Simulation summary

gaseous Pt(N(CH3)2)Cl(CO)2
functional: ωB97X-D3(BJ)
dipole moment: 3.55 D

β-Si3N4(0001) with 6.0 NH2 and 6.0 NH per nm², Ge atom (bonded to 4 Cl, and to N of the surface) of intact adsorbed GeCl4, coverage 0.67 per nm²
functional: HSE06 ΔSCF on r²SCAN+rVV10 geometries
remark: its lab check passed, but had no case like this; a 3p hole stands in for the 3d one; a bond of the surface opens
core-level Ge 3d5/2 binding energy (from the vacuum level of the adsorbate-free surface, calibrated to one measured line): 35.52 eV

amorphous In-Ga-Zn oxide (In:Ga:Zn = 5:1:6), O atom (neighbours Zn at 1.98 Å (which has 4 O), In at 2.07 Å (4 O), Zn at 2.09 Å (4 O), Zn at 2.13 Å (4 O); 2.54 Å from the defect) at an O vacancy (charge +2; the missing O was bonded to 2 In and 2 Zn; nearest metals In at 2.5 Å, Zn at 2.6 Å, Zn at 2.6 Å, Zn at 2.6 Å and In at 2.7 Å), 1 eV broadening, energy scale calibrated to ZnO's measured peak
functional: LAK with a full core hole on r²SCAN geometries
remark: such values missed their lab check; a learned potential made the glass
onset of the O K-edge absorption (where the cross-section reaches 0.25 Mb): 530.74 eV
centroid of the O K-edge absorption (over 528 to 548 eV): 538.56 eV
peak energy of the O K-edge absorption (1st of 5 peaks): 533.1 eV
peak energy of the O K-edge absorption (2nd of 5 peaks): 534.7 eV
peak energy of the O K-edge absorption (3rd of 5 peaks): 537.4 eV
peak energy of the O K-edge absorption (4th of 5 peaks): 539.3 eV

H/Si(100)-(2×1) (1 ML, one H per dimer atom), O atom (in C5H6F3O2; bonded to C, and to Si of the surface; accepting an H bond from O) of reacted trifluoroacetylacetone (enol) (turned into C5H6F3O2 (with H from the slab, on Si)), 0.85 nm⁻² coverage
functional: PBEsol ΔSCF on r²SCAN+rVV10 geometries
remark: not checked against measurements; other products may be lower
core-level O 1s binding-energy shift (relative to O bonded to H and C in gaseous Htfac): -2.70 eV

InGaZnO$_{4}$ in the amorphous state, In atom (neighbours O at 2.05, 2.15, 2.16, 2.26, 2.26 and 2.29 Å; nearest metal Ga at 3.04 Å; 4.52 Å from the defect) at an O vacancy (charge +1; the missing O was bonded to 1 In, 1 Ga and 1 Zn; nearest metals Ga at 1.8 Å, In at 2.1 Å, Zn at 2.7 Å, Zn at 3.0 Å and Ga at 3.4 Å)
functional: r2SCAN
remark: a learned potential made the glass; this form is never the stable one in HSE06
net s spin on the atom (in its PAW sphere): 0.002 electrons
net p spin on the atom (in its PAW sphere): 0.000 electrons
net d spin on the atom (in its PAW sphere): 0.000 electrons

hydrogenated amorphous SiCN with 21 atomic percent hydrogen (simulated as Si$_{46}$N$_{32}$C$_{26}$H$_{28}$), one CO2 molecule, lowest-energy interstitial site of one cell, centre 2.38 Å from the nearest pristine host atom, shortest contact with the host O···H 2.24 Å
functional: PBE0-D3(BJ) on r²SCAN+rVV10 geometries
remark: not checked against measurements; the glass is a bond-switching model; for the intact gas, which may also react with the glass
solution energy (from the free gas, negative if bound): -0.42 eV

gas-phase reaction SiF(CH3)3 → C2H6 + SiFCH3
functional: CCSD(T)//PBE0-D3(BJ)
remark: not checked against measurements
reaction enthalpy at 298 K: 250.6 kJ/mol

gas-phase oxidative addition Ru(dmbd)(CO)2 + Si2H6 → Ru(SiH3)2(dmbd)(CO)2, dmbd: 2,3-dimethylbutadiene
functional: ωB97M-V//ωB97X-D3(BJ)
remark: this method missed its lab check on activation energies
activation enthalpy at 298 K (from separated reactants, singlet path): -26.2 kJ/mol

gaseous CuCp(NMe3), name: (cyclopentadienyl)(trimethylamine)copper
functional: r²SCAN-D4//ωB97X-D3(BJ)
remark: not checked against measurements; the ion is at best metastable
anion vertical detachment energy (the anion is in loosely held pieces): 1.70 eV

a-InGaZnO (In:Ga:Zn = 1:2:1), O atom (bonded to 3 Ga and 1 Zn; 3.13 Å from the defect) at an O vacancy (charge +2; the missing O was bonded to 2 Ga and 1 Zn; nearest metals Zn at 2.2 Å, Ga at 2.3 Å, Ga at 2.6 Å, Zn at 3.3 Å and Zn at 3.5 Å)
functional: HSE06 on r²SCAN geometries
remark: such values missed their lab check; a learned potential made the glass
quadrupole coupling C_Q of ¹⁷O: 5.15 MHz

Ag self-diffusion along the Σ17 (410)[001] symmetric tilt grain boundary in fcc Ag
functional: PBEsol
remark: the same calculation in r2SCAN missed its lab check
migration barrier of the Ag vacancy (along [001]): 0.29 eV
migration barrier of the Ag vacancy (along [1-40]): 0.48 eV
migration barrier of the Ag self-interstitial (along [001]): 0.06 eV

cubic diamond (carbon), Pd in an interstitial position (Pd$_{\mathrm{i}}$)
functional: r²SCAN with HSE06 band edges
remark: a lower state may be missing; not converged with the cell's size; less sure for a partly filled d or f shell; the host's gap may be too narrow
transition level above valence band (+1/0): 1.60 eV
transition level below conduction band (+1/0): 3.70 eV
transition level above valence band (0/-1): 3.30 eV
transition level below conduction band (0/-1): 2.00 eV
transition level above valence band (-1/-2): 4.91 eV
transition level below conduction band (-1/-2): 0.38 eV

YRh3 in P63/mmc, r2SCAN structure
functional: r²SCAN + spin-orbit coupling
ballistic conductance per area (across the (0001) plane): 0.413 ×10¹⁵ S/m²
ballistic conductance per area (across the (10-10) plane): 0.571 ×10¹⁵ S/m²
ballistic conductance per area (across the (11-20) plane): 0.594 ×10¹⁵ S/m²
ballistic conductance per area (across the (10-11) plane): 0.571 ×10¹⁵ S/m²

F on O's site in amorphous In-Zn oxide (In:Zn = 5:1), at an O site originally bonded to Zn at 1.87 Å, Zn at 1.91 Å, In at 2.03 Å
functional: r2SCAN
remark: a learned potential made the glass; not checked against measurements; one site in one model
reaction energy of filling the O vacancy (negative if favourable) (from ½F2, charge 0 when empty and +1 when filled, Fermi level at the conduction band minimum): -5.03 eV
reaction energy of filling the O vacancy (negative if favourable) (from ½F2, charge +2 when empty and +1 when filled, Fermi level at the conduction band minimum): -4.38 eV

isolated slab with 6 metal-atom layers built from bulk ferroelectric Pca21 HfO$_{2}$ in the (001) orientation, c as the polar axis, (1×2) cell, adsorbates: 2 OH⁻ (positive face) and 2 H⁺ (negative face), defects per 52 Å² cell: 2 Lu_Hf and 1 V_O, dopant site: outermost cation layer at the positive polar face
functional: r²SCAN+rVV10
remark: this method missed its lab check; includes a lasting rearrangement of the host
segregation energy from the film's middle (negative if favorable): 0.023 eV per Lu

CHCHC* dissociation to CCHC* + H* at the (111) surface of nickel
functional: RPBE//rev-vdW-DF2
remark: not checked against measurements
reaction energy (each species adsorbed separately): 0.21 eV

clean (111) surface of copper, reaction [C8H20NSi]* + HfCl4 → Cl* + [C8H20NSi]HfCl3* at a full inhibitor layer of butyl(dimethylamino)dimethylsilane (bound by SiMe2(nBu)(NMe2) → SiC8H20N* + ½ H2; 1.3 per nm²), lateral cell area 1.48 nm², under 10 Pa of gas
functional: transition-state theory on r²SCAN+rVV10
remark: not checked against measurements; the product can fall back, so it assumes a further step that takes 1 s; with estimated vibrations
log10 of the net rate per site in s⁻¹, ignoring competing reactions (150 °C): -16.4
log10 of the net rate per site in s⁻¹, ignoring competing reactions (250 °C): -15.5
log10 of the net rate per site in s⁻¹, ignoring competing reactions (350 °C): -15.0

(001) surface of CuCl$_{2}$, reaction Cu(HCOO)* + Cl* → Cu vacancy + CuCl(HCOO)(g) at a top Cu atom (originally bonded to 4 Cl), 1.67 nm² supercell
functional: HSE06-D3(BJ)//r²SCAN+rVV10
remark: not checked against measurements; a lower magnetic state may exist; its electronic state is in doubt
desorption energy of the etch product: 3.05 eV

a single Mo adatom on Ru(0001) under 3% of biaxial tension
functional: transition-state theory on r²SCAN+rVV10
remark: not checked against measurements
rate per path of hopping in the easiest direction (25 °C): 1600 s⁻¹
rate per path of hopping in the easiest direction (100 °C): 110000 s⁻¹
rate per path of hopping in the easiest direction (250 °C): 1.5e+07 s⁻¹
rate per path of hopping in the easiest direction (400 °C): 2.2e+08 s⁻¹

polar orthorhombic (Pca21) ZrO2 with Sc on 9.38% of the cation sites and V on 9.38% of the cation sites, stress-free, one quasi-random Zr26Sc3V3O64 cell
functional: PBEsol
remark: not checked against measurements
Hill bulk modulus: 165 GPa
Hill shear modulus: 69 GPa

SiO$_{2}$ (amorphous, 4.1 surface OH per nm²), C atom (in a molecule with no bond to the surface; bonded to 3 H and C; one of 3 alike) of intact adsorbed NEt3, 0.69 nm⁻² coverage
functional: PBEsol ΔSCF on r²SCAN+rVV10 geometries
remark: not checked against measurements; one small patch, and a learned potential made the glass; the surface is metastable, as it has a lower form; at best metastable, as a reacted form is lower
core-level C 1s binding-energy shift (relative to C bonded to 3 H and C in gaseous NEt3): -0.06 eV

two-atom system of uncharged Al and Ni in free space, lowest-energy state found, classical scattering from the repulsive branch, as a function of c.m. collision energy
functional: scalar-relativistic r²SCAN
remark: not checked against measurements
momentum-transfer cross section (at 100 eV): 2.79 Å²
momentum-transfer cross section (at 300 eV): 1.70 Å²
momentum-transfer cross section (at 1000 eV): 0.824 Å²
momentum-transfer cross section (at 3000 eV): 0.379 Å²

reactant complex of the gas-phase oxygen transfer Ir(MeCp) + N2O → IrO(MeCp) + N2, spin triplet
functional: PBE0-D3(BJ)//ωB97X-D3(BJ)
remark: not checked against measurements; strong spin-orbit coupling is left out
enthalpy at 298 K relative to the separated reactants: -143.3 kJ/mol

polar Pca2₁ phase of Hf$_{0.5}$Zr$_{0.5}$O$_{2}$ with 12.5 cat.% Lu and 12.5 cat.% Ta, cell relaxed to zero stress, single Hf$_{12}$Zr$_{12}$Lu$_{4}$Ta$_{4}$O$_{64}$ SQS, lowest-energy polarization inversion path found with no imposed uniformity, 32 f.u.
functional: r²SCAN+rVV10
volume per cation site (at the transition state): 33.89 Å³
calculated band gap (at the transition state): 4.25 eV